Computed values

When the transition state of the gas-phase protolysis SiH(N(CH3)2)(OCH3)2 + CH3OH → Si(N(CH3)2)(OCH3)3 + H2 (singlet path) is calculated with ωB97X-D3(BJ), the forming H–H bond length is 1.12 angstrom and the Mayer bond-order index for the developing H-H bond is 0.39.
When the activated complex in the gas-phase protolytic reaction between GeHF3 and HF that yields GeF4 and H2 (reaction path with spin multiplicity 1) is calculated with ωB97X-D3(BJ), the forming H–H bond length is 0.98 angstrom and the Mayer bond-order index for the developing H-H bond is 0.45.